Computed values

Formula, System, Functional, Shortest bond of Zr (at its best place at the wall) [Å], Bader charge of Zr (at its best place at the wall) [e], Shortest bond of Zr (in its preferred domain) [Å], Bader charge of Zr (in its preferred domain) [e]
Zr substituting for Hf at the 180° domain wall on (010) in ferroelectric orthorhombic (Pca2_1) Hf₀.₅Zr₀.₅O₂, "tetragonal pattern kept, polar layers in register, cations ordered in planes alternating along c, -1% biaxial strain across the polar axis, charge 0, defect at (0, 0, 0) of the non-polar parent cell, one defect per 53 Å² of wall", r²SCAN+rVV10, 2.03, 2.69, 2.03, 2.69